First-principles data

Compound  Case  Theory  Remark  Result
hydroxylated anatase TiO2(001) surface (4.7 terminal OH/nm²)  Si atom (bonded to 4 Cl, and to O of the surface) of intact adsorbed SiCl4, coverage = 0.78/nm2  r²SCAN+rVV10  the real surface's full reconstruction is left out  d_min(Si–Cl) 2.04 Å; longest Si–Cl bond length 2.28 Å; d(Si–O_surf) 1.65 Å; Δz above the uppermost heavy atom of the adsorbate-free surface 0.9 Å
silicon (100) surface (2×1) whose dimers each carry one hydrogen atom and one OH group, with all the groups on the same side of the row  Si atom (in Cl4Si2; bonded to 3 Cl and Si) of the adsorbed product of the step O-H* + O-Si(SiCl3)Cl2* → (O)2Si(SiCl3)Cl* + HCl (earlier: Si2Cl6 binds at O-H and loses Cl as HCl; SiCl3 = trichlorosilyl), coverage = 0.85/nm2  r²SCAN+rVV10  the surface is metastable, as it has a lower form; the product may have lower forms  d_min(Si–Cl) 2.04 Å; longest Si–Cl bond length 2.05 Å; interatomic distance between bonded Si atoms 2.33 Å; Δz above the uppermost heavy atom of the adsorbate-free surface 2.8 Å